## Q³ α-cristobalite SiO2(101) surface (4.9 SiOH nm⁻²), band of the symmetric O-C stretch of CH bonded to two O (one mode per cell) at the reacting site after the step O-Ru(C5H5)* + HCOOH → O-Ru(O2CH)* + CpH (earlier: RuCp2 binds at O-H and loses Cp as CpH), A_cell = 1.6 nm²
r2SCAN+rVV10 results
remark: the product may have lower forms
mean bond distance of the stretching bonds: 1.269 Å
Cartesian interatomic force constant along the bond: 44.0 eV/Å²
weight of the assigned motion in the band: 79 %